When monoclinic Al$_2$K$_2$Se$_3$S (Pm) (with the lattice vectors of Rb$_2$Al$_2$Se$_3$S) is calculated with HSE06, the E$_{onset}$ (α = 10 μm⁻¹) is 4.733 eV, the optical reflectivity at a wavelength of 589 nm is 11.15 %, the refractive index at a wavelength of 589 nm is 2.003, the optical extinction coefficient at a wavelength of 589 nm is 0.000, the refractive index at a wavelength of 193 nm is 2.559 and the optical extinction coefficient at a wavelength of 193 nm is 1.252.
We ran evGW0@r²SCAN on monoclinic GeAsS$_3$ (C2/m) and found that its E$_{onset}$ (α = 10 μm⁻¹) is 2.933 eV, its optical reflectivity at a wavelength of 589 nm is 28.00 %, its refractive index at a wavelength of 589 nm is 3.248, its refractive index at a wavelength of 193 nm is 1.829 and its optical extinction coefficient at a wavelength of 193 nm is 1.995. In the lab, GeAsS3 (amorphous) shows a refractive index of 2.393 (film, at 632.8 nm, before light exposure).